AlBNSb in Pmm2 by DFT-PBEsol -> lowest ω_opt(Γ) (< 0 if imaginary) 124.8 cm⁻¹